Simulation summary

TaAg (space group P4/nmm) | r²SCAN+rVV10 (remark: doubtful: it includes the strain energy of another functional's geometry) | energy of formation: 0.31 eV/atom